We ran DFT-r2SCAN on PaIrPd2 [P4/mmm] and found that its ratio of absorption cross-section to particle volume for a small sphere suspended in water at wavelengths of 400 to 700 nm is 6.8 μm²/μm³ and its ratio of absorption cross-section to particle volume for a small sphere suspended in water at wavelengths of 700 to 1350 nm is 2.5 μm²/μm³.

We ran DFT-r2SCAN on Ba2BN2Cl [R-3m] and found that its DOS effective mass md* of the conduction band is 0.45 m_0, its effective density of states in the conduction band at room temperature is 7.6e+18 per cm³, its energy difference between the first and second conduction bands is 1.38 eV, its hole mass is 5.5 m_0, its hole DOS effective mass is 13 m_0 and its effective density of states for holes at room temperature is 1.1e+21 per cm³.

We ran DFT-r2SCAN on Sc4O4Se3 [Amm2] and found that its convex hull distance ΔE_hull is 49 meV/atom, its cohesion energy is 6.07 eV per atom and its mass per unit volume is 4.75 g/cm³.

When LaYCo2 [Pmc21] is calculated with DFT-r2SCAN, the per-atom electron population of the occupied Co(3d) states is 7.8 and the centre of gravity of the occupied Co 3d states with respect to the Fermi energy is -2.22 eV.